First-principles data

When VPdN₂ in I-42d is calculated with PET-OMat-S (machine-learned potential), the ΔE_f is -0.27 eV/atom. We ran r2SCAN meta-GGA on BaYAlO4 in I4mm and found that its ΔE_f is -3.39 eV/atom. We ran PET-OMAD-S (machine-learned potential) on Ca₃YTe₄ in Cmmm and found that its ΔE_f is -1.59 eV/atom. When ordered InP₀.₂Sb₀.₈ in Cmmm is calculated with PET-OMAD-S (machine-learned potential), the ΔE_f is 0.11 eV/atom. When TiGeO₄ in Cmmm is calculated with SCAN, the ΔE_f is -2.62 eV/atom. When MgGeS₃ in Pnma is calculated with MACE-MPA-0 (machine-learned potential), the ΔE_f is -0.52 eV/atom. We ran TM on Co₈Ni in I4/mmm (remark: doubtful: it includes the strain energy of another functional's geometry) and found that its ΔE_f is 0.01 eV/atom. When ScTiSnN in P-3m1 is calculated with PET-MAD-S 1.6 (machine-learned potential), the ΔE_f is -1.31 eV/atom.